Computed values

DFT (LDA) gives GeH$_{3}$BCl$_{5}$PSn (P2$_{1}$/m) (at 1 GPa) a conduction-band effective mass of 1.03 mₑ.